[RPBE on r²SCAN geometries] orthorhombic titanium silicide (TiSi2) in Fddd, #70, Sc on Ti's site at the stacking fault on (001), with a shift of 1/4[110], axes b < a < c (remark: not checked against measurements): segregation energy (on the site nearest the fault plane, negative if bound) = -0.025 eV, segregation energy (on the lowest site near the fault, negative if bound) = -0.048 eV
[r²SCAN on r²SCAN+rVV10 geometries] borophosphosilicate glass with three B and two P to 14 Si (modelled as Si28B6P4O75), one Cl2 molecule, at one cell's bottleneck, in a ring of 6 Si, 1 B, 1 P and 8 O atoms, centred 1.83 Å from the nearest atom of the undisturbed glass, closest contact Cl to O 2.69 Å (remark: not checked against measurements; the glass is a bond-switching model; a lower path may be missing): barrier to permeation (highest point of the easiest path through the glass, relative to the free gas) = 1.88 eV, barrier to diffusion (highest point of the easiest path through the glass, relative to the lowest site) = 1.77 eV
[ωB97X-D3(BJ)] gaseous PEt⁺, doublet, cation of: ethylphosphorus: P-C distance (center to ligand) = 1.782 Å
[r²SCAN + T-matrix and Boltzmann transport] zinc-blende InP, Nb_In center, neutral, 2 unpaired electrons, 1e20 defects/cm³ (remark: this method missed its lab check; leaves out scattering by the defect's spin or reorientation): reduction of the lattice thermal conductivity at 300 K = 38 %, added thermal resistivity at 300 K = 9.5 m K/kW
[PBEsol] amorphous SiO2 surface model (OH coverage = 4.1 nm⁻²), band of the antisymmetric Si-O stretch of O bonded to two Si (the higher in wavenumber of 2 such; one mode per cell) at the reacting site after the step O-H* + O-SiCl3* → (O)2SiCl2* + HCl (earlier: SiCl4 binds at O-H and loses Cl as HCl), 1.5 nm² cell (remark: such values missed their lab check in r2SCAN+rVV10; one small patch, and a learned potential made the glass; the product may have lower forms): harmonic wavenumber = 1022 cm-1
[DD-RSH-CAM] 3C-SiC in F-43m, #216, Be_Si center: transition level above valence band (0/-1) = 0.62 eV, transition level below conduction band (0/-1) = 1.82 eV, transition level above valence band (-1/-2) = 1.42 eV, transition level below conduction band (-1/-2) = 1.02 eV; vs experiment: SiC (6H, P63mc): defect level above the valence band = 420 meV (for Be, 300 to 1000 K, acceptor, Hall data), defect level above the valence band = 0.6 eV (for Be, acceptor, one of several levels listed); SiC (phase not stated): defect level above the valence band = 0.6 eV (for Be, acceptor, second of two levels, simplified model analysis, Hall measurements), defect level above the valence band = 0.42 eV (for Be, Hall mobility, acceptor, one of two levels of double acceptor, simplified analysis, Hall measurements)
[B2GP-PLYP-D3(BJ)//ωB97X-D3(BJ)] EI fragmentation GeH3(NH2) + e⁻ → [NH2]⁺ + GeH3 + 2e⁻ (gas phase) (remark: not checked against measurements): thermochemical threshold energy at 0 K = 14.62 eV
[transition-state theory on HSE06-D3(BJ)//r²SCAN+rVV10 with a CCSD(T) cluster correction] otherwise hydrogen-terminated Si(001)-2×1 surface, reaction SnH2* → Sn* + H2(g) (elimination from an adsorbed fragment; the group's H leaves with one of its own H atoms) bridging neighbouring atoms of two dimers in one row (Si and Si), 2.36 nm² cell (remark: not checked against measurements): log10 of the rate constant of crossing the barrier in s⁻¹ (400 °C) = 1.0, log10 of the rate constant of crossing the barrier in s⁻¹ (600 °C) = 3.9, log10 of the rate constant of crossing the barrier in s⁻¹ (800 °C) = 5.7, log10 of the rate constant of crossing the barrier in s⁻¹ (1000 °C) = 6.9
[rev-vdW-DF2] bond scission of adsorbed BH3 that gives BH2* and H* on molybdenum (321) (remark: this method missed its lab check): activation barrier from the adsorbed reactant = 0.03 eV, energy of the transition state relative to the gas-phase reactant = -2.85 eV
[RPBE ΔSCF on r²SCAN+rVV10 geometries] distorted, bare (100) slab of cubic TaN, surface Ta atom (bonded to 5 N, and to O of the adsorbate; 0.6 Å below the adsorbate-free surface's top heavy atom) beside intact adsorbed MeOH, coverage 0.65 per nm² (remark: its lab check passed, but had no case like this; the thin slab distorts; the surface is metastable, as it has a lower form; the slab is probably too thin, so it may be 0.4 eV off): core-level Ta 4f7/2 binding-energy shift (relative to the substrate's own line) = -0.12 eV
[optB88-vdW//rev-vdW-DF2] decomposition of surface-bound C2H6 to 2 surface-bound CH3 fragments on the Ru(10-15) facet (remark: the same calculation in rev-vdW-DF2 missed its lab check): activation barrier from the adsorbed reactant = 1.52 eV, energy of the transition state relative to the gas-phase reactant = 1.03 eV
[DD-r²SCAN] monoclinic HfO2 in P21/c, interstitial Mo, net spin 1 μB at charge +3 and 2 μB at charge +2, in a metastable form at charge +2 (remark: a lower electronic state was found; the host also self-traps holes; such values missed their lab check): vertical emission energy if radiative (hole capture at charge +2) = 2.10 eV, vertical photoionization energy (hole release from charge +3) = 5.00 eV